Calculations on Ba3Sr3P4O16 (C2/m) with SevenNet-0+D3(BJ) (machine-learned potential) yield a bulk elastic modulus of 78 GPa.
With r²SCAN, we obtain for Al2SbP(11-20) (R3m) (t_film = 4.1 Å) an electron affinity χ of 3.66 eV.
With vdW-DF-cx, we obtain for the (1 0 0) surface plane of magnesium lead oxide MgPbO2 (P4/nmm) (t_film = 8.0 Å) an electron affinity χ of 4.11 eV.
Calculations on a neutral Ge vacancy (next to 1 Ge and 3 Si) in Ge3Si (P63mc) (32-atom cell) with LDA yield a computed energy gap between occupied and unoccupied states of 0.000 eV.
Calculations on Mg substituting for Cu in delafossite YCuO2 (R-3m) (1 in 7) with PBE (remark: doubtful: it includes the strain energy of another functional's geometry) yield a substitution energy E_sub of -0.77 eV.
With PBE, we obtain for a Ge atom occupying an Al lattice site (GeAl) (site 1 of 3) in gallium aluminum phosphide GaAl2P3 (C222) (1 in every 8 substituted) a computed widest DOS gap near the Fermi level E_F of 1.269 eV and a computed energy gap between occupied and unoccupied states of 0.000 eV.
With PBEsol, we obtain for wurtzite CdTe(11-20) (t_film = 6.9 Å) a surface formation energy of 0.26 J/m².
Calculations on the (1 1 0) surface plane of CoTi intermetallic (Pm-3m) (t_film = 8.3 Å) with PBE (remark: doubtful) yield a WF of 4.06 eV.
Calculations on Li3Cl2I (I4/mmm) with r²SCAN (remark: doubtful) yield a lattice constant c of 16.05 angstrom, an average nearest-neighbor distance of 2.508 angstrom and a shortest interatomic distance of 2.380 angstrom.
Calculations on the yttrium indium nitride YIn3N4 (Pm-3m) with r²SCAN+rVV10 yield an energy of mixing ΔE_mix (reference states: YN and InN, both in space group Fm-3m) of 33.17 meV per atom.
Calculations on vacancy-ordered double perovskite Rb2PdCl6(1 1 1) (t_film = 11.4 Å) with HSEsol yield an ionization energy of 7.73 eV.
Calculations on K2ClBr(10-10) (R-3m) (t_film = 7.6 Å) with HSE06@PBE yield a computed smallest direct gap of 3.824 eV.
Calculations on a two-dimensional crystal of MoSSe (Cm) (4-layer slab) with r²SCAN+D3(BJ) yield a cleaving energy of 0.46 J/m².
With PBE, we obtain for a neutral Li-site vacancy (VLi) in lithium manganese selenide LiMn2Se4 (I4_1/amd) (periodic cell with 28 atoms) (remark: doubtful) an electronic DOS in a window of about ±0.4 eV centered on the Fermi energy of 0.454 states/eV per atom and a spin polarisation near the Fermi level of 35.87 %.
With r²SCAN, we obtain for CoRuPt2Ni4Si8 (Cm) an average distance from Co to its 10 nearest neighbors of 2.520 angstrom and an average distance from Ru to its 10 nearest neighbors of 2.563 angstrom.
With PET-OMat-S (machine-learned potential), we obtain for the molybdenum cobalt tin silicide Mo3Co3Sn2Si2 (Pm) a formation energy per atom of -0.08 eV atom⁻¹.
Calculations on a neutral O-site vacancy (VO) (5-fold site) in yttrium aluminum oxide YAlO3 (Imma) (periodic cell with 40 atoms) with r²SCAN yield a mean outward NN displacement Δr around the defect of 0.004 angstrom and a maximum displacement of a host atom from its unrelaxed position of 0.049 angstrom.
Calculations on Fe5Co4Ni intermetallic (P4/mmm) with EAM (force field) yield a bulk elastic modulus of 174 GPa.
With r²SCAN, we obtain for a La atom occupying a Mg lattice site (LaMg) (site 2 of 2) in magnesium cadmium zinc oxide Mg2CdZn3O6 (Cm) (1 in every 6 substituted) a cell length a of 12.26 angstrom, a cell parameter along the b axis of 3.352 angstrom, a lattice constant c of 7.859 angstrom, an average bond length at the dopant site (4 nearest neighbors) of 2.269 angstrom and a change in cell volume per atom of 4.442 %.
Calculations on AlB2-type HfB2 (P6/mmm) with PET-OMAD-S (machine-learned potential) yield a stiffness matrix element C44 of 221.1 GPa, a Poisson's ratio (Hill) of 0.148, a polycrystalline P-wave velocity of 6.656 km/s, a transverse acoustic velocity v_T in polycrystalline form of 4.279 km/s and a Debye temperature from elastic constants of 654.6 K. Experimentally, it has a Poisson's ratio of 0.12 (AlB2 type) and a Debye temperature of 499 K (calorimetric, low temperature, acoustic modes only convention, low-temperature heat capacity).
With r²SCAN, we obtain for a neutral P-site vacancy (VP) in In2Al2N3P (Cm) (32-atom cell, chemical potentials of the pure elements) a defect formation energy of 2.63 eV.
Calculations on an In atom occupying an Al lattice site (InAl) (site 1 of 2) in Ni4GaAl3 intermetallic (P4/mmm) (with 8.33% indium) with PBEsol yield a cell length a of 5.755 angstrom, a lattice constant c of 2.891 angstrom, an average bond length at the dopant site (8 nearest neighbors) of 2.577 angstrom and a change in cell volume per atom of 1.812 %.
With HSE06, we obtain for a sheet of In3Sb3SeS2Te6 a computed band gap of 1.02 eV.
With LDA, we obtain for GeSiO4(1 0 0) (Cmmm) (t_film = 9.2 Å) (remark: doubtful: it includes the strain energy of another functional's geometry) a surface formation energy of 1.59 J/m².